First-principles data

## single Na atom on free-standing ML 1H-MoS₂ with a pair of nearest-neighbour vacant S columns, at its landing site
r2SCAN+rVV10 results
remark: this method missed its lab check
d⊥ from the sheet mid-plane: 2.88 Å

## Si(001)-(2×1):H at an in-plane strain of −3.0%, reaction Sn (second layer) + Si (top layer) → Sn (top layer) + Si (second layer) (direct exchange between the top two layers; the two bonded atoms swap places directly, with no adatom or vacancy to help), surface cell area 2.22 nm²
rev-vdW-DF2//r2SCAN+rVV10 results
remark: not checked against measurements
barrier height: 2.12 eV
activation energy for the back reaction: 2.21 eV